DFT results

Formula & Space group & System & Theory & Result \\
\hline
InAl4P4As & R3m & - & r2SCAN & orientationally averaged effective hole mass (harmonic average) 0.367 m_e \\
SrVF6 & R-3m & +2% biaxial strain in the (11-20) plane, other dimensions held & r2SCAN & largest single-site spin moment (m$_{max}$) 0.835 μB; E$_{strained}$ − E$_{unstrained}$ 3.001 meV per atom; average in-plane normal stress (+ tensile, − compressive) 2.264 GPa \\